Within hybrid DFT (HSE06), substitutional W on the Si site near the Si3N4 surface covered with SiO2 (1.2 Å deep in the a-SiO2 layer measured from interface 2, bonded to 1 N and 3 O) (remark: one site in one model; shallow levels aren't counted; includes a wider rearrangement of the stack) is found to have a preferred charge state for a Fermi level at the valence band top of amorphous Si3N4 of 1 e and a stable charge state at the CBM of amorphous Si3N4 of -2 e.